compound & case & method & remark & Li–Ge stretching force constant for the 3 nearest Ge atoms among the neighbors of Li and of its initial site [eV/Å²] & Li–Ge bond-stretching force constant (4th to 6th closest Ge atoms among the neighbours of Li and of its original site) [eV/Å²] & Li–Ge bond-stretching force constant (7th to 8th closest Ge atoms among the neighbours of Li and of its original site) [eV/Å²] & Li–Ge stretching force constant for the 9th nearest Ge among the neighbors of Li and of its initial site [eV/Å²] & Li–Ge bond-stretching force constant (10th to 12th closest Ge atoms among the neighbours of Li and of its original site) [eV/Å²] \\
\hline
α-Ge & point defect Li_Ge, net charge -3, off-centre Li in the optimised geometry, akin to an interstitial with an adjacent vacancy & hybrid DFT (HSE06) & rough, as its electronic state depends on the k-points; rough, as an atom is too loosely held to be harmonic & 2.7 & 1.5 & 0.4 & 0.2 & 0.0 \\